First-principles data

At the DFT (PBEsol) level, Se substituting for O (site 3 of 4) in Y5Ge2O12 (space group C2/m) (1 in 24) (remark: doubtful: the cells may differ in a second way, such as a distortion that only some of them made, so their differences needn't come from the stated change) shows a mean distance from the doped site to its 4 nearest neighbours of 2.475 Å. According to HSE06 hybrid DFT, the neutral Mo vacancy (V_Mo) in TiTaWMo (space group No. 216) (calculated in a cell of 32 atoms) has a density of states within about 0.4 eV of the Fermi level of 0.985 states/eV per atom. According to EAM (force field), Mg2Au4AgAl (space group No. 166) has a lowest optical phonon at the zone centre (negative if imaginary) of 38.33 cm⁻¹. According to DFT (PBEsol), CdAl4Sb2As2Se (space group No. 6) has an onset of strong absorption (10 per μm) of 2.170 eV, a reflectance at 589 nm of 36.41 %, a refractive index at 589 nm of 4.000, an extinction coefficient at 589 nm of 0.402, a refractive index at 193 nm of 1.020 and an extinction coefficient at 193 nm of 2.274.